When Ga3Te2 (P-3m1) is calculated with r2SCAN+rVV10, the E_form is -0.27 eV per atom.

We ran r2SCAN+rVV10 on Be3Sb2P4 (P21/m) and found that its E_form is -0.23 eV per atom.

When AuIr2O2F8 (P-1) is calculated with DFT-r2SCAN, the largest site-resolved magnetic moment is 0.53 μB, the magnetisation μ0M is 0.00 T and the spin polarization ratio at the Fermi energy (absolute value) is 0.00 %.

When BiMnO3 (C2/c) is calculated with r2SCAN+U, the E_form is -1.68 eV per atom.

We ran HSEsol on K2ZnSb2Te5 (Pnma) and found that its computed lowest direct bandgap is 1.26 eV, its volumetric mass density is 5.03 g/cm³ and its energy above the convex hull of competing phases is -6 meV atom⁻¹.

When YGa3N4 (I-42m) is calculated with DFT-r2SCAN, the net spin moment is 0.00 μB/atom.

We ran GW (G0W0@r2SCAN) on Mg3Al3N5 (P1) (start: r²SCAN) and found that its computed bandgap energy is 4.38 eV.

We ran DFT-r2SCAN on Ca2SnPF3 (P4/nmm) and found that its volume is 18.1 Å3/atom.

When ZrSe4 (P-3m1) is calculated with r2SCAN+rVV10, the E_form is -0.69 eV per atom.

When Zn2CrS4 (Pnnm) is calculated with r2SCAN+rVV10, the E_form is -0.84 eV per atom.

When Li3Te2 (C2/m) is calculated with DFT-r2SCAN, the E_form is -1.01 eV per atom.

We ran a study of an altermagnet's splitting in HSE06 (with r2SCAN+U's k-mesh correction) on FeP3O9 (Cc) (remark: from a coarse k-mesh) and found that its HSE06 mean altermagnetic band splitting is 0.007 eV.